Calculated properties

formula	case	theory	remark	result
silicon	single vacancy paired with a substitutional Ge impurity, lowest-energy configuration for each charge state	hybrid DFT (HSE06)	the spin is unsure	change in formation energy at a hydrostatic volume change of -1.5% (charge 0) -203 meV; change in formation energy at a hydrostatic volume change of +1.5% (charge 0) 172 meV; change in formation energy at -2% biaxial strain in the (001) plane in the most favourable orientation (charge 0) -904 meV; change in formation energy at +2% biaxial strain in the (001) plane in the most favourable orientation (charge 0) 31 meV; change in formation energy at -1% strain under uniaxial stress along [110] in the most favourable orientation (charge 0) -199 meV; change in formation energy at +1% strain under uniaxial stress along [110] in the most favourable orientation (charge 0) 8 meV
ferroelectric orthorhombic hafnium oxide	vacant O site paired with Ti incorporated on the Hf sublattice, lowest-energy configuration for each charge state	hybrid DFT (HSE06)	the supercell may bias an open shell's anisotropy; not checked against measurements	change in formation energy at a hydrostatic volume change of -1.5% (charge -1, Fermi level at the valence band top) -56 meV; change in formation energy at a hydrostatic volume change of +1.5% (charge -1, Fermi level at the valence band top) 42 meV; change in formation energy at -2% biaxial strain in the (001) plane (charge -1, Fermi level at the valence band top) -142 meV; change in formation energy at +2% biaxial strain in the (001) plane (charge -1, Fermi level at the valence band top) -11 meV; change in formation energy at -1% strain under uniaxial stress along [100] (charge -1, Fermi level at the valence band top) -28 meV; change in formation energy at +1% strain under uniaxial stress along [100] (charge -1, Fermi level at the valence band top) 13 meV
zinc blende silicon carbide	vacant C site paired with B incorporated on the C sublattice, lowest-energy configuration for each charge state	hybrid DFT (HSE06)	not checked against measurements	change in formation energy at a hydrostatic volume change of -1.5% (charge -1, Fermi level at the valence band top) 48 meV; change in formation energy at a hydrostatic volume change of +1.5% (charge -1, Fermi level at the valence band top) -59 meV; change in formation energy at -2% biaxial strain in the (001) plane in the most favourable orientation (charge -1, Fermi level at the valence band top) -641 meV; change in formation energy at +2% biaxial strain in the (001) plane in the most favourable orientation (charge -1, Fermi level at the valence band top) -543 meV; change in formation energy at -1% strain under uniaxial stress along [110] in the most favourable orientation (charge -1, Fermi level at the valence band top) -215 meV; change in formation energy at +1% strain under uniaxial stress along [110] in the most favourable orientation (charge -1, Fermi level at the valence band top) -156 meV